Computed values

At the RPBE level, the coincidence interface of Cu(111) with Al-terminated α-Al2O3(0001) (13:4 lattice match, 13.9° rotation, strains of -4.2% and -4.2% in Al$_2$O$_3$) (remark: not checked against measurements; an idealized interface; the partner is strained, as a thick film wouldn't be) shows a work of cleaving inside the Cu, leaving its interfacial layer attached of 2.01 J/m².

At the DFT (PBEsol) level, the coincidence interface of Cu(111) with N-terminated WC-type TaN(0001) (4:3 lattice match, 30° rotation, strains of -0.6% and -0.6% in TaN) (remark: not checked against measurements; an idealized interface) shows a work of cleaving inside the Cu, leaving its interfacial layer attached of 3.44 J/m².

According to DFT (PBEsol), the coherent interface of Cu(111) with Ru(0001) (1:1 coincidence cell, rotation angle 0°, Ru strained by -6.5% and -6.5%) (remark: not checked against measurements; an idealized interface; the partner is strained, as a thick film wouldn't be; a lower structure may exist; the partner has distorted) has a work of cleaving inside the Cu, leaving its interfacial layer attached of 3.13 J/m².

According to DFT (r2SCAN), the coincidence interface of Cu(111) with C-terminated 3C-SiC(-1-1-1) (13:9 lattice match, 13.9° rotation, strains of -1.4% and -1.4% in SiC) (remark: not checked against measurements; an idealized interface) has a work of cleaving inside the Cu, leaving its interfacial layer attached of 3.39 J/m².

At the DFT (r2SCAN) level, the coincidence interface of Cu(111) with two sheets of 2H-MoS2 (matched at 19:12 surface cells, rotated by 6.6°, MoS2 strained by -0.2% and -0.2%) (remark: not checked against measurements; an idealized interface) shows a work of cleaving inside the Cu, leaving its interfacial layer attached of 2.95 J/m².

At the r²SCAN+rVV10 level, the coincidence interface of Cu(111) with Mo(110) (10:8 coincidence cell, rotation angle 5.3°, Mo strained by 0.3% and -1.7%) (remark: not checked against measurements; an idealized interface) shows a work of cleaving inside the Cu, leaving its interfacial layer attached of 3.72 J/m².

According to DFT (PBEsol), the coincidence interface of Cu(111) with bcc Ta(110) (matched at 14:10 surface cells, rotated by 10.2°, Ta strained by 3.1% and -2.7%) (remark: not checked against measurements; an idealized interface) has a work of cleaving inside the Cu, leaving its interfacial layer attached of 3.21 J/m².